[DFT-r2SCAN] YMgAl (P-62m): mean atoms-in-molecules (AIM) basin volume for Y = 18.9 Å3, mean atoms-in-molecules (AIM) basin volume for Mg = 8.4 Å3, mean atoms-in-molecules (AIM) basin volume for Al = 43.9 Å3
[r2SCAN+rVV10] Pr3TiSb5 (P63/mcm): mean atoms-in-molecules (AIM) basin volume for Pr = 21.6 Å3, mean atoms-in-molecules (AIM) basin volume for Ti = 12.1 Å3, mean atoms-in-molecules (AIM) basin volume for Sb = 33.2 Å3
[DFT-r2SCAN] Y2Mo4Al3C3 (C2/c): mean atoms-in-molecules (AIM) basin volume for Y = 14.4 Å3, mean atoms-in-molecules (AIM) basin volume for Mo = 16.3 Å3, mean atoms-in-molecules (AIM) basin volume for Al = 17.8 Å3, mean atoms-in-molecules (AIM) basin volume for C = 11.0 Å3
[r2SCAN+rVV10] C13H11BrN2O (P-1): mean atoms-in-molecules (AIM) basin volume for C = 9.9 Å3, mean atoms-in-molecules (AIM) basin volume for H = 6.0 Å3, mean atoms-in-molecules (AIM) basin volume for O = 16.9 Å3, mean atoms-in-molecules (AIM) basin volume for N = 14.7 Å3, mean atoms-in-molecules (AIM) basin volume for Br = 35.2 Å3
[r2SCAN+rVV10] tungsten nitride trichloride (WNCl3) (P-1): mean atoms-in-molecules (AIM) basin volume for W = 11.2 Å3, mean atoms-in-molecules (AIM) basin volume for N = 15.2 Å3, mean atoms-in-molecules (AIM) basin volume for Cl = 30.1 Å3
[DFT-r2SCAN] MoAgZn2 (P4/mmm): mean atoms-in-molecules (AIM) basin volume for Mo = 16.4 Å3, mean atoms-in-molecules (AIM) basin volume for Ag = 16.8 Å3, mean atoms-in-molecules (AIM) basin volume for Zn = 13.3 Å3
[DFT-r2SCAN] Ca3MgS4 (P4/mmm): mean atoms-in-molecules (AIM) basin volume for Ca = 12.9 Å3, mean atoms-in-molecules (AIM) basin volume for Mg = 6.5 Å3, mean atoms-in-molecules (AIM) basin volume for S = 32.4 Å3
[DFT-r2SCAN] Ti2Sn (I4/mmm): mean atoms-in-molecules (AIM) basin volume for Ti = 14.4 Å3, mean atoms-in-molecules (AIM) basin volume for Sn = 26.3 Å3
[DFT-r2SCAN] Y2Fe17N3 (P63/mmc): mean atoms-in-molecules (AIM) basin volume for Y = 14.2 Å3, mean atoms-in-molecules (AIM) basin volume for Fe = 12.6 Å3, mean atoms-in-molecules (AIM) basin volume for N = 10.3 Å3
[DFT-r2SCAN] Er2Ni12P7 (P-6): mean atoms-in-molecules (AIM) basin volume for Er = 13.7 Å3, mean atoms-in-molecules (AIM) basin volume for Ni = 10.5 Å3, mean atoms-in-molecules (AIM) basin volume for P = 14.3 Å3
[r2SCAN+rVV10] InH3Br6 (R-3): mean atoms-in-molecules (AIM) basin volume for In = 15.3 Å3, mean atoms-in-molecules (AIM) basin volume for H = 3.7 Å3, mean atoms-in-molecules (AIM) basin volume for Br = 37.2 Å3
[DFT-r2SCAN] LaPt2Ga (Pnma): mean atoms-in-molecules (AIM) basin volume for La = 20.7 Å3, mean atoms-in-molecules (AIM) basin volume for Pt = 24.6 Å3, mean atoms-in-molecules (AIM) basin volume for Ga = 13.4 Å3
[DFT-r2SCAN] Ti4C2BiAs (P-6m2): mean atoms-in-molecules (AIM) basin volume for Ti = 9.6 Å3, mean atoms-in-molecules (AIM) basin volume for C = 14.4 Å3, mean atoms-in-molecules (AIM) basin volume for Bi = 27.9 Å3, mean atoms-in-molecules (AIM) basin volume for As = 21.5 Å3
[DFT-r2SCAN] Hg4As2O7 (Pnma): mean atoms-in-molecules (AIM) basin volume for Hg = 25.3 Å3, mean atoms-in-molecules (AIM) basin volume for As = 8.1 Å3, mean atoms-in-molecules (AIM) basin volume for O = 15.5 Å3
[r2SCAN+rVV10] Rb3TlPu3Se8 (R-3m): mean atoms-in-molecules (AIM) basin volume for Rb = 29.3 Å3, mean atoms-in-molecules (AIM) basin volume for Tl = 22.8 Å3, mean atoms-in-molecules (AIM) basin volume for Pu = 21.0 Å3, mean atoms-in-molecules (AIM) basin volume for Se = 37.9 Å3
[DFT-r2SCAN] La4CuAl3O12 (Im-3m): mean atoms-in-molecules (AIM) basin volume for La = 16.8 Å3, mean atoms-in-molecules (AIM) basin volume for Cu = 6.8 Å3, mean atoms-in-molecules (AIM) basin volume for Al = 3.0 Å3, mean atoms-in-molecules (AIM) basin volume for O = 11.4 Å3